| Formula | Symmetry | Functional | Result |
|---|---|---|---|
| rhombohedral GeO$_{3}$Sn | No. 148 | G0W0 with the Bethe-Salpeter equation (from r²SCAN) | lowest direct exciton energy (G0W0+BSE) 4.40 eV; computed E$_{b}$ of the optical-gap exciton 0.35 eV |
| fluorite-type BaBr2 | Fm-3m | G0W0 with the Bethe-Salpeter equation (from r²SCAN) | lowest direct exciton energy (G0W0+BSE) 6.57 eV; computed E$_{b}$ of the optical-gap exciton 0.72 eV |
| defect chalcopyrite cadmium gallium telluride | - | G0W0 with the Wannier-Mott model (from r²SCAN) | lowest direct exciton energy (G0W0+BSE) 2.26 eV |
| monoclinic AlGaO$_{3}$ | No. 12 | G0W0 with the Bethe-Salpeter equation (from r²SCAN) | lowest direct exciton energy (G0W0+BSE) 5.93 eV; computed E$_{b}$ of the optical-gap exciton 0.41 eV |